Computed values

formula; case; method; remark; decadic logarithm of the maximum rate coefficient in s⁻¹ at 300 °C in 100 Pa of N₂
gas-phase reaction SiCl3CH2CHCH2 → CH2CHCH2 + SiCl3; -; a collision-limit estimate on ωB97M-V//PBE0-D3(BJ) with Lindemann falloff; not checked against measurements; -11.0
gas-phase reaction CH3N(CH3)CHCHN(CH3)CH3 → CH3N(CH3)CHCHNCH3 + CH3; -; a collision-limit estimate on CCSD(T)//PBE0-D3(BJ) with Lindemann falloff; not checked against measurements; -2.4
gas-phase reaction Rh(EtCp)(cod) → Rh(CH3)(cod) + cyclo[C(CH2)CHCHCHCH]; cod: 1,5-cyclooctadiene; transition-state theory on ωB97M(2)//PBE0-D3(BJ) with Lindemann falloff; "the same calculation in ωB97M-V missed its lab check on main-group rates; the saddle lies below the separated products; a bond opens before this saddle, over an unknown barrier"; -13.0
gas-phase reaction CHICO → CHI + CO; -; a collision-limit estimate on ωB97M-V//PBE0-D3(BJ) with Lindemann falloff; "not checked against measurements; a ground state's spin is unsure"; -12.0
the gas-phase reaction Al(CH3CH2CH2CH2)(CH3)2 → Al(C2H4)(CH3)2 + C2H5; -; a collision-limit estimate on ωB97M-V//PBE0-D3(BJ) with Lindemann falloff; not checked against measurements; -8.4
gas-phase reaction F2 → 2 F; -; a collision-limit estimate on PBE0-D3(BJ) with Lindemann falloff; not checked against measurements; -5.5
the gas-phase reaction cyclo[C(CH2CH3)(SiH3)CHCHCHCH] → cyclo[C(SiH3)CHCHCHCH] + C2H5; -; a collision-limit estimate on CCSD(T)//PBE0-D3(BJ) with Lindemann falloff; not checked against measurements; -6.2
gas-phase reaction Al(CH3CH(CH2)CH3)F2 → AlF2 + CH3CH(CH2)CH3; -; a collision-limit estimate on ωB97M(2)//PBE0-D3(BJ) with Lindemann falloff; not checked against measurements; -11.2
gas-phase reaction AlBrI2 → AlI2 + Br; -; a collision-limit estimate on ωB97M(2)//PBE0-D3(BJ) with Lindemann falloff; not checked against measurements; -22.7
the gas-phase reaction NbF4 → NbF3 + F; -; a collision-limit estimate on ωB97M(2)//PBE0-D3(BJ) with Lindemann falloff; "not checked against measurements; a ground state's spin is unsure"; -33.1
gas-phase reaction cyclo[C(CH2CH3)CH2CH2CH2CH] → cyclo[C(CH2)CH2CH2CH2CH] + CH3; -; a collision-limit estimate on ωB97M(2)//PBE0-D3(BJ) with Lindemann falloff; not checked against measurements; -10.4
gas-phase reaction CH2CHCHO → CH2CH + HCO; -; a collision-limit estimate on r2SCAN-D4//PBE0-D3(BJ) with Lindemann falloff; not checked against measurements; -16.7
gas-phase reaction AlH(CH3)2 → AlH(CH3) + CH3; -; a collision-limit estimate on r2SCAN-D4//PBE0-D3(BJ) with Lindemann falloff; not checked against measurements; -11.2
gas-phase reaction Al(CH3CH(CH3)O)(C2H5)2 → Al(CH3CH(CH3)O)(C2H5) + C2H5; -; a collision-limit estimate on ωB97M(2)//PBE0-D3(BJ) with Lindemann falloff; not checked against measurements; -9.3
gas-phase reaction CH3NHCCH → CH3NCCH + H; -; a collision-limit estimate on PBE0-D3(BJ) with Lindemann falloff; not checked against measurements; -13.3
the gas-phase reaction AlCpCl2 → AlCpCl + Cl; -; a collision-limit estimate on PBE0-D3(BJ) with Lindemann falloff; not checked against measurements; -25.5
gas-phase reaction CH3CHCHN(CH3)CH3 → CH3N(CH3)CHCHCH2 + H; -; a collision-limit estimate on ωB97M(2)//PBE0-D3(BJ) with Lindemann falloff; not checked against measurements; -15.6
gas-phase reaction CH3CH(CH3)NCHCHNC(CH2)CH3 → CH3C(CH2)NCHCHNC(CH3)CH3 + H; -; a collision-limit estimate on r2SCAN-D4//PBE0-D3(BJ) with Lindemann falloff; not checked against measurements; -9.3
gas-phase reaction HiPr-amd → CH3CH(CH3)NHC(CH3)NCHCH3 + CH3; HiPr-amd: N,N'-diisopropylacetamidine; a collision-limit estimate on PBE0-D3(BJ) with Lindemann falloff; not checked against measurements; -7.8
gas-phase reaction CH2CCHC(CH2)OH → CH2C(OH)CHCCH + H; -; a collision-limit estimate on CCSD(T)//PBE0-D3(BJ) with Lindemann falloff; not checked against measurements; -14.8
gas-phase reaction AlH2(CH3O) → AlH(CH3O) + H; -; a collision-limit estimate on ωB97M(2)//PBE0-D3(BJ) with Lindemann falloff; not checked against measurements; -15.7
the gas-phase reaction CH3NH2 → CH2NH2 + H; -; a collision-limit estimate on r2SCAN-D4//PBE0-D3(BJ) with Lindemann falloff; not checked against measurements; -17.6
gas-phase reaction SiH3OCH3 → SiH2OCH3 + H; -; a collision-limit estimate on ωB97M(2)//PBE0-D3(BJ) with Lindemann falloff; not checked against measurements; -18.3
gas-phase reaction TaI3 → TaI2 + I; -; a collision-limit estimate on r2SCAN-D4//PBE0-D3(BJ) with Lindemann falloff; "not checked against measurements; a ground state's spin is unsure"; -15.6
the gas-phase reaction Ru(hfac)2(CO)2 → Ru(hfac)(CO)2 + hfac; hfac: hexafluoroacetylacetonate; a collision-limit estimate on r2SCAN-D4//PBE0-D3(BJ) with Lindemann falloff; not checked against measurements; -9.0
gas-phase reaction cyclo[C(CH(CH3)2)CH2CH2CH(CH3)CH2CH] → cyclo[C(CH(CH3)2)CH2CH2CH(CH3)CHCH] + H; -; a collision-limit estimate on ωB97M(2)//PBE0-D3(BJ) with Lindemann falloff; not checked against measurements; -15.2
the gas-phase reaction CH2CHCCH → CHCHCCH + H; -; a collision-limit estimate on ωB97M(2)//PBE0-D3(BJ) with Lindemann falloff; not checked against measurements; -26.4
gas-phase reaction NiO → Ni + O; -; a collision-limit estimate on PBE0-D3(BJ) with Lindemann falloff; "not checked against measurements; a ground state's spin is unsure"; -24.3
gas-phase reaction SiH3I → SiH2I + H; -; a collision-limit estimate on r2SCAN-D4//PBE0-D3(BJ) with Lindemann falloff; not checked against measurements; -18.3
the gas-phase reaction Al(EtCp)(CH3)2 → AlH(CH3)2 + cyclo[C(CHCH3)CHCHCHCH]; -; transition-state theory on PBE0-D3(BJ) with Lindemann falloff; "the same calculation in ωB97M-V missed its lab check on main-group rates; the saddle lies below the separated products; a bond opens before this saddle, over an unknown barrier"; -2.1
the gas-phase reaction WO2F → WOF + O; -; a collision-limit estimate on PBE0-D3(BJ) with Lindemann falloff; not checked against measurements; -46.3
gas-phase reaction EtCpH → EtCp + H; EtCpH: 1-ethylcyclopentadiene; a collision-limit estimate on r2SCAN-D4//PBE0-D3(BJ) with Lindemann falloff; not checked against measurements; -11.9